Calculated properties

Compound; Space group; Case; Functional; Remark; Frequency of the lowest Γ-point optical mode (negative values denote imaginary frequencies) [cm-1]
Ni₃Ag₃Sn₂ intermetallic; Pmm2; -; MACE-MPA-0 (machine-learned potential); -; 55.83
CdHgZnS3; Imm2; -; Stillinger-Weber (force field); -; 66.51
BeCdNCl; P3m1; -; GGA-PBEsol; -; -105.5
layered LCO; R3̄m; +1% biaxial strain in the (0001) plane; GGA-PBE; -; 213.1
magnesium zinc oxide Mg₂ZnO₃; P3̄m1; -3% uniaxial strain along [0001]; PBE+D3; -; 147.2
NiTi intermetallic; P2₁/m; -3% biaxial strain in the (010) plane; r²SCAN; -; 162.9
ordered Zn₀.₄Hg₀.₆Se₀.₂Te₀.₈; Imm2; -; PET-MAD-S 1.6 (machine-learned potential); -; 23.07
rock-salt lead telluride; Fm3̄m; +1% biaxial strain in the (001) plane; GGA-PBEsol; -; 30.41
bismuth antimonide Bi₃Sb; R3m; +1.5% biaxial strain in the (0001) plane, other dimensions held; PBEsol+D3(BJ); -; 53.16
CdPdAl₂ intermetallic; Fm3̄m; -; revPBE; -; 52.85
bismuth tantalum oxide Bi₃TaO₇; P1̄; -; SevenNet-0+D3(BJ) (machine-learned potential); -; 46.69
Fe₂Co₃Pd₃ intermetallic; P4̄m2; -; SevenNet-l3i5 (machine-learned potential); doubtful: it relaxed to a cell whose proportions differ from the given one's by over 8%; 62.50
wurtzite zinc telluride; P6₃mc; -2% uniaxial strain along [0001]; GGA-PBE; -; 32.42
L10 VIr; P4/mmm; +1.5% biaxial strain in the (001) plane, other dimensions held; GGA-PBEsol; -; 161.9
lanthanum yttrium sulfide; P3m1; +1% uniaxial strain along [11-20], other dimensions held; MACE-MPA-0+D3(BJ) (machine-learned potential); -; 72.45
ZrRuBi intermetallic; P6̄2m; -; PET-OMat-S (machine-learned potential); -; -69.70
tin platinum sulfide Sn₃PtS₈; R3̄m; +1.6% biaxial strain in the (0001) plane; GGA-PBEsol; -; 65.06
indium nitride; -; -0.75% biaxial strain in the (11-20) plane; GGA-PBE; -; 82.64
Al2AsSb; P-4m2; on the lattice of Ga2AsSb; PET-OMat-S (machine-learned potential); -; 78.42
zirconium disulfide; Fm3̄m; -; vdW-DF-cx; -; 152.0
GaAlPSb; Pmm2; -; GGA-PBE; -; 91.04
ruthenium; -; -; revPBE; -; 192.3
ordered Mg₀.₅Zn₀.₅O; R3̄m; -; MACE-MPA-0 (machine-learned potential); -; 103.9
gallium aluminum nitride Ga₂AlN₃; P3m1; +1.5% biaxial strain in the (0001) plane; MACE-MPA-0+D3(BJ) (machine-learned potential); -; 112.7
Au3Ag2In2Sb3; Pm; -; SevenNet-l3i5 (machine-learned potential); doubtful: it relaxed to a cell whose proportions differ from the given one's by over 8%; -25.55
anatase titanium dioxide; I4₁/amd; -3% biaxial strain in the (110) plane; DFT-LDA; -; 129.3
Ge5Si; Imm2; +1% biaxial strain in the (001) plane; GGA-PBEsol; -; 76.08
yttrium bismuth antimonide Y₄Bi₃Sb; Pm3̄m; +1.5% shear strain between [110] and [001]; GGA-PBE; -; 48.01
BSb; -; sheet; r²SCAN; -; -185.8
orthorhombic zinc monoantimonide; Pbca; -1% uniaxial strain along [100]; GGA-PBEsol; -; 33.91
Sn2Pd3Ge; R-3m; -; SevenNet-0 (machine-learned potential); -; -55.58
ordered InGa₀.₅Al₀.₅O₃; R3; -; GGA-PBE; -; 127.0